Formula & System & Method & Average Li–N bond length over 3 bonds to the defect Li [Å] \\
\hline
GaN (gallium nitride) & pair made of Li substituting for Ga and Mn substituting for Ga, charge state 0, Cs symmetry & HSE06 at r²SCAN's lattice & 1.997 \\